Simulation summary

At the r2SCAN level, an In atom (bonded to 5 O; 2.61 Å from the defect) at an O vacancy with two H 3.6 and 3.9 Å away (charge +2; as one H on metal and a hydroxyl; the missing O was bonded to 1 In and 3 Zn; the metals nearest to the vacant site are Zn at 1.7 Å, Zn at 2.2 Å, Zn at 2.2 Å, In at 2.5 Å and Zn at 3.0 Å) in amorphous In-Ga-Zn oxide (In:Ga:Zn = 2:1:3) (remark: not checked against measurements; a learned potential made the glass; without the cell's charged background, about 0.2 eV higher per unit of positive charge; with the core hole its sign may differ) shows an initial-state In 1s core-level binding energy shift relative to the In average in the defect-free film of 0.11 eV and an In 1s binding energy shift in the initial-state approximation, relative to the same atom without the defect of 0.80 eV.
According to r2SCAN, an H atom (of a hydroxyl; nearest O at 0.989 and 1.82 Å; its O has Ga at 2.10 Å (which has 6 O), In at 2.29 Å (6 O), Zn at 2.32 Å (5 O)) at interstitial H (charge +1; as a hydroxyl; nearest metals Ga at 2.5 Å, Zn at 2.6 Å, Zn at 2.8 Å, In at 2.9 Å and In at 2.9 Å) in amorphous In-Ga-Zn oxide (In:Ga:Zn = 2:3:1) (remark: such values missed their lab check, which had only other elements; a learned potential made the glass) has a quadrupolar coupling C_Q(²H) of 0.224 MHz and a η (EFG) of 0.05.